DFT results

formula  symmetry  case  functional  remark  result
Li5HfP3  #15  -0.8% equibiaxial strain in (001)  DFT-PBE  -  maximum first-shell bond length around lithium 3.118 angstrom; relative change in the (001) interplanar spacing 0.468 %
Li2Fe2PAs  #99  biaxially strained by +3% in the (110) plane, cell otherwise fixed  DFT-PBEsol  doubtful  maximum first-shell bond length around lithium 2.862 angstrom
LiBiTi2O6  #25  uniaxial strain ∥ [100]: -1.2%  DFT-PBE  -  maximum first-shell bond length around lithium 2.015 angstrom; mean strain normal to the load axis 0.613 %
Li2FeO3  Cmc21  -  DFT-PBEsol  -  maximum first-shell bond length around lithium 2.013 angstrom
NaLiCu2O4  #2  +1.5% equibiaxial strain in (010)  DFT-PBE  -  maximum first-shell bond length around lithium 2.450 angstrom; relative change in the (010) interplanar spacing -1.089 %
NaLiNi2O4  #12  -2% equibiaxial strain in (001)  DFT-PBE  -  maximum first-shell bond length around lithium 2.250 angstrom; relative change in the (001) interplanar spacing 2.013 %
LiNbO3  P21/c  +1% uniaxial strain along [010]  DFT-PBEsol  -  maximum first-shell bond length around lithium 2.239 angstrom; mean strain normal to the load axis -0.403 %
LiBi  #123  uniaxial strain ∥ [100]: +0.8%  DFT-PBEsol  -  maximum first-shell bond length around lithium 3.356 angstrom
Na3LiZn2S4  Imm2  +1.6% uniaxial strain along [100]  DFT-r2SCAN  -  maximum first-shell bond length around lithium 2.348 angstrom
LiCo2GaO4  #12  +3% equibiaxial strain in (001)  DFT-PBEsol  -  maximum first-shell bond length around lithium 2.111 angstrom; relative change in the (001) interplanar spacing -2.752 %
Li2CdSnS4  Pmn21  -1.5% biaxial strain in the (010) plane  DFT-r2SCAN  -  maximum first-shell bond length around lithium 2.451 angstrom; relative change in the (010) interplanar spacing 1.495 %
NaLiMg2F6  #38  -2% equibiaxial strain in (100)  DFT-r2SCAN  -  maximum first-shell bond length around lithium 1.969 angstrom
LiH2OCl  #63  +1.5% equibiaxial strain in (100)  DFT-PBE  -  maximum first-shell bond length around lithium 2.087 angstrom; relative change in the (100) interplanar spacing -0.938 %